Formula	Case	Method	Remark	Vertical displacement of HfF4 at 20.04 fs [angstrom]	Vertical displacement of HfF4 at 38.04 fs [angstrom]	Vertical displacement of HfF4 at 65.04 fs [angstrom]	Vertical displacement of HfF4 at 100.95 fs [angstrom]	Vertical displacement of HfF4 at 150.57 fs [angstrom]	Vertical displacement of HfF4 at 220.09 fs [angstrom]
reconstructed F-terminated a-HfO2 surface	recoil ejection of HfF4 from the surface, kick along the outward normal to the group HfF4 as a whole with ligands that it shared with its neighbours, which has 2 Hf-O and 3 F-Hf bonds to the surface and whose Hf lies 1.90 Å below the highest atom, 1.19 nm² cell at 0 K, one trajectory after a recoil of 11.81 eV	r2SCAN molecular dynamics	may be off, as the trajectory didn't conserve energy well; a learned potential made the glass	0.57	1.00	1.52	2.02	2.52	3.02